Q: What does LAK + Landauer transport give for interstitial C at the Σ9 (221)[1-10] symmetric tilt grain boundary in fluorite CoSi2 (2.36 solute atoms per nm²) (remark: the same calculation in r2SCAN missed its lab check on pure metals' clean boundaries; may not be converged)?
A: The specific resistance added to the clean boundary's is -0.4 fΩ m², the specific resistance is 1.66 fΩ m², the mean electron reflection probability is 57.2 % and the Landauer conductance per area is 0.3450 ×10¹⁵ S/m².

Q: What does LAK on r2SCAN geometries give for GaN (P63mc) with Te on 2.78% of the N sites (1.2×10²¹ cm⁻³) (periodic array of neutral dopants, at the undoped r2SCAN lattice, no spin-orbit coupling) (remark: not checked against measurements)?
A: The number of free electrons per dopant is 1.